First-principles data

Within DFT-r2SCAN, AcNi2As2 (actinium nickel arsenide) (space group Pnma) (face: (1 0 0), rich: Ac) is found to have a surface energy of the most stable (100) termination in the Ac-rich limit of 0.86 J/m^2 and a work function of the most stable (100) termination in the Ac-rich limit of 3.54 eV.